DFT results

Compound	Symmetry	System	Method	Remark	Result
2H-WS2	P63/mmc	N on S's site, with the pure elements as reservoirs	rev-vdW-DF2 with HSE06 band edges	not checked against measurements	defect formation energy with EF halfway between the VBM and CBM 1.19 eV; most stable charge state with the Fermi level at midgap -1 e
amorphous Ta2O5 film surface with an areal OH density of 4.7/nm²	-	reaction C3H9Si* + H2O → C3H10OSi + H* at a full inhibitor layer of (dimethylamino)trimethylsilane (bound by SiMe3(NMe2) + H* → SiC3H9* + C2H7N; 3.9 per nm²), 1.27 nm² surface unit cell, gas-phase pressure of 10 Pa	transition-state theory on optB88-vdW//r2SCAN+rVV10	r2SCAN+rVV10 missed its lab check on layers' densities and losses; a higher saddle may lie on the way; one patch of a glass that a learned potential made; the loss may only thin the layer; the slab has a lower form; with estimated vibrations	base-10 logarithm of the per-site net rate in s⁻¹ at 150 °C, assuming no competing reactions -11.3; base-10 logarithm of the per-site net rate in s⁻¹ at 250 °C, assuming no competing reactions -8.9; base-10 logarithm of the per-site net rate in s⁻¹ at 350 °C, assuming no competing reactions -7.2; base-10 logarithm of the per-site net rate in s⁻¹ at 450 °C, assuming no competing reactions -6.0